Simulation summary

Task: estimate the r²SCAN result for tetragonal lanthanum scandium silicide (La2ScSi2) (space group #127).
Answer: site moments (La) 0.04 μB and site moments (Sc) 0.15 μB

Task: estimate the r2SCAN shifted to the HSE06 gap result for cubic ordered In0.75Ga0.25P (space group #215).
Answer: refractive index at long wavelengths 3.03, electronic permittivity 9.15, refractive index at 589 nm 3.43, onset of direct absorption at 1 per μm 1.62 eV, computed onset above band gap 0.04 eV and onset of direct absorption at 10 per μm 2.71 eV

Task: estimate the r2SCAN+U result for monoclinic La2NiGeO6 (space group #12).
Answer: quadrupole coupling size (Ni) 0.615 MHz, highest NQR line (Ni) 0.308 MHz, field gradient Vzz (Ge) -0.45 ×10²¹ V/m², field gradient's asymmetry (Ge) 0.01, quadrupole coupling size (Ge) 2.13 MHz and highest NQR line (Ge) 0.354 MHz

Task: estimate the r²SCAN result for orthorhombic YScAu intermetallic (space group #62).
Answer: volume 23.8 Å³/atom

Task: estimate the r²SCAN result for orthorhombic La2Ag3Al intermetallic (space group #69).
Answer: unscreened plasma energy of free electrons 3.50 eV, least unscreened plasma energy over polarisations 3.27 eV, lowest plasmon 10.97 eV, plasmonic quality −ε1/ε2 at 633 nm 0.80, sunlight absorbed by an opaque piece 36 % and daylight through a 10 nm film 38 %

Q: What does r²SCAN give for Ti2(PO4)2(SeO4) (space group Cc)?
A: The hole mass (along c) is 2.7 m_e and the hole mass (along b) is 7.0 m_e.

Q: What does r²SCAN give for tetragonal Ta2MoIr intermetallic (space group #123)?
A: The permittivity at 633 nm (ε1) is 15 and the permittivity at 633 nm (ε2) is 50.

Q: What does r²SCAN give for hexagonal neodymium zinc germanide (Nd2Zn6Ge3) (space group #189)?
A: The permittivity at 633 nm (ε1) is 17 and the permittivity at 633 nm (ε2) is 40.

Q: What does r²SCAN give for tetragonal barium gold zinc germanide (Ba2Au4Zn3Ge) (space group #115)?
A: The states at the Fermi level per eV per atom of its element (Ba 5d) is 0.50, the states at the Fermi level per eV per atom of its element (Au 5d) is 0.055, the states at the Fermi level per eV per atom of its element (Zn 3d) is 0.004, the states at the Fermi level per eV per atom of its element (Ge 4s) is 0.037 and the states at the Fermi level per eV per atom of its element (Ge 4p) is 0.44.

Q: What does r2SCAN+rVV10 give for monoclinic manganese vanadium selenide (MnVSe4) (space group #12)?
A: The states at the Fermi level per eV per atom of its element (Mn 3d) is 0.095, the states at the Fermi level per eV per atom of its element (V 3d) is 0.75 and the states at the Fermi level per eV per atom of its element (Se 4p) is 0.24.

Q: What does r2SCAN+rVV10 give for orthorhombic La3AsTe2 (space group #71)?
A: The states at the Fermi level is 0.49 per eV per atom.

Task: estimate the r²SCAN result for monoclinic Sc3CS2 (space group #12).
Answer: reflectance (450 nm) 32 %, reflectance (550 nm) 30 %, reflectance (633 nm) 20 % and reflectance (650 nm) 19 %

Task: estimate the r²SCAN result for Sr2Cu3GaGe4 (space group P-4m2).
Answer: states at the Fermi level 0.33 per eV per atom

Task: estimate the r2SCAN+rVV10 shifted to the HSE06 gap result for Cs2RbNpBr6 (space group P21/c).
Answer: refractive index at 589 nm (at 14° from a) 1.67, refractive index at 589 nm (at 20° from c) 1.68 and refractive index at 589 nm (along b) 1.69

Q: What does r²SCAN give for rhombohedral CoPt4 intermetallic (space group #166)?
A: The bulk modulus is 253 GPa.

Q: What does r²SCAN give for hexagonal Y3Pt2ZnIn3 intermetallic (space group #189)?
A: The wavelength (dip in reflectance) is 420 nm and the reflectance (dip in reflectance) is 46 %.